{"compound": "substrate-free HfO2 film 5 cation layers thick, cut parallel to the (101) plane of the tetragonal P42/nmc crystal", "system": "Miller indices referred to a 3.6 × 3.6 × 5.2 Å cell, 4 H2O adsorbed per 45 Å² surface cell on each side", "method": "r2SCAN+rVV10", "remark": "not checked against measurements; it may have no barrier to the lower form; some molecules are loosely bound and turn easily; sensitive to the arrangement of H; only metastable", "⟨q_Bader⟩ of cations in cation layer 1 (numbered from the higher-E_vac side) [e]": 2.67, "⟨q_Bader⟩ of cations in cation layer 2 (numbered from the higher-E_vac side) [e]": 2.67, "⟨q_Bader⟩ of cations in cation layer 3 (numbered from the higher-E_vac side) [e]": 2.67, "⟨q_Bader⟩ of cations in cation layer 4 (numbered from the higher-E_vac side) [e]": 2.67, "⟨q_Bader⟩ of cations in cation layer 5 (numbered from the higher-E_vac side) [e]": 2.66}